Simulation summary

* TiSe<sub>2</sub> (001) (space group Fd-3m), thickness t = 5.0 Å: optB88-vdW ionization potential 5.76 eV
* YBr<sub>3</sub> (space group R-3), ultrathin sheet, 4L: r²SCAN+D3(BJ)-ATM ionization potential 7.76 eV
* ZnGaBi (space group F-43m), (110) surface, 18.6 Å film: r2SCAN ionization potential 4.18 eV
* TiRhAs, thin (110)-oriented layer, approximately 8 Å thick, indexed in the unit cell of the ordered structure: PBEsol ionization potential 4.23 eV
* β-TeO<sub>3</sub> (10-10), thickness t = 5.7 Å: PBEsol ionization potential 8.57 eV
* YGe2NbO6 (space group Amm2), (010) surface, 9.3 Å film: r2SCAN ionization potential 6.50 eV
* TlSe-type TlInTe<sub>2</sub> (101), thickness t = 10.8 Å: PBEsol ionization potential 4.67 eV
* Sr<sub>2</sub>SbSnP (010) (space group P2<sub>1</sub>/m), thickness t = 17.6 Å: HSE06 ionization potential 4.05 eV
* stannite Cu<sub>2</sub>HgSiTe<sub>4</sub> (100), thickness t = 9.1 Å: PBEsol ionization potential 4.83 eV
* InAlAs<sub>2</sub> (11-20) (space group P3m1), thickness t = 8.3 Å: HSE06 ionization potential 5.72 eV
* Cd<sub>2</sub>HgTe<sub>3</sub> (010) (space group Cc), thickness t = 20.7 Å: PBEsol ionization potential 5.10 eV
* barite-type KBF<sub>4</sub> (100), thickness t = 8.6 Å: r2SCAN ionization potential 8.78 eV